DFT results

- HfZrSi2Se8 (space group I-4m2): r²SCAN computed smallest direct gap 1.305 eV